DFT results

With GGA-PBEsol, we obtain for Co3 Cu3 Sn2 (space group R-3m) a formation energy from the elements of 0.09 eV per atom.
Calculations on Ge2 Hf1 S8 Zr1 (space group P422) with GGA-PBE (remark: doubtful: it includes the strain energy of another functional's geometry) yield a formation energy from the elements of -0.80 eV per atom.
Calculations on Ge3 La1 Pd2 (space group P6/mmm) with GGA-PBE yield a formation energy from the elements of -0.59 eV per atom.
Calculations on Ir2 Pd1 Pt1 Si4 (space group Pm) with optB86b-vdW (remark: doubtful: it includes the strain energy of another functional's geometry) yield a formation energy from the elements of -0.67 eV per atom.
With PBE+U, we obtain for Al3 Ca1 Eu2 Ge3 (space group P63/mmc) a formation energy from the elements of -0.49 eV per atom.
With GGA-PBEsol, we obtain for Pt2AgCu3 (space group Pm) a formation energy from the elements of -0.06 eV per atom.
With GGA-PBE, we obtain for Nb1 Si4 V2 W1 (space group Pmm2) (remark: doubtful: it includes the strain energy of another functional's geometry) a formation energy from the elements of -0.23 eV per atom.
With LDA, we obtain for B1 In1 P2 (space group P-3m1) (remark: doubtful: it includes the strain energy of another functional's geometry) a formation energy from the elements of 0.00 eV per atom.
With GGA-PBE, we obtain for C2 N2 Nb3 Ti1 (space group P-6m2) a formation energy from the elements of -0.94 eV per atom.
With revPBE, we obtain for Au1 Pd1 Sn8 (space group C222) a formation energy from the elements of -0.10 eV per atom.
Calculations on N2 Sn1 Zn1 (space group P-6m2) with rev-vdW-DF2 yield a formation energy from the elements of 0.61 eV per atom.
Calculations on Al1 As1 In1 P1 (space group R3m) with LDA yield a formation energy from the elements of -0.33 eV per atom.
Calculations on K1 O6 Sc1 Ti2 (space group Amm2) with MACE-MPA-0+D3(BJ) (machine-learned potential) yield a formation energy from the elements of -3.09 eV per atom.
With GGA-PBE, we obtain for Lu2 Mn3 Si6 (space group Cmmm) a formation energy from the elements of -0.31 eV per atom.
Calculations on WMo3O12 (space group Pm) with rVV10 yield a formation energy from the elements of -2.13 eV per atom.
With GGA-PBEsol, we obtain for Pt2GeSi (space group Pmc21) a formation energy from the elements of -0.61 eV per atom.
With WC, we obtain for monoclinic HfO2 (remark: doubtful: it includes the strain energy of another functional's geometry) a formation energy from the elements of -3.64 eV per atom. Measurements on it find a formation enthalpy of -1144.7 kJ/mol (monoclinic, 298 K).
With r²SCAN, we obtain for Pd1 Pt1 Sn2 (space group P-3m1) (remark: doubtful: it includes the strain energy of another functional's geometry) a formation energy from the elements of -0.58 eV per atom.
With r²SCAN+rVV10, we obtain for Mo1 Nb1 P3 Ta1 (space group Amm2) (remark: doubtful: it includes the strain energy of another functional's geometry) a formation energy from the elements of -0.93 eV per atom.
Calculations on ordered ReSe1.5Te0.5 (space group P3m1) with LDA (remark: doubtful: it includes the strain energy of another functional's geometry) yield a formation energy from the elements of -0.03 eV per atom.
Calculations on ordered Ge1.5Si1.5N4 (space group R3) with vdW-DF2 (remark: doubtful: it includes the strain energy of another functional's geometry) yield a formation energy from the elements of -0.44 eV per atom.
With GGA-PBEsol, we obtain for ordered Sn0.25Ge0.75O2 (space group C2/m) a formation energy from the elements of -1.58 eV per atom.
Calculations on Bi2 Na1 (space group Fd-3m) with LDA yield a formation energy from the elements of -0.12 eV per atom.
Calculations on ordered WS1.5Se0.5 (space group P-6m2) (ordered P-6m2 structure with 20% unlike-atom pairs) with SevenNet-0 (machine-learned potential) (remark: doubtful: it includes the strain energy of another functional's geometry) yield a formation energy from the elements of -0.80 eV per atom.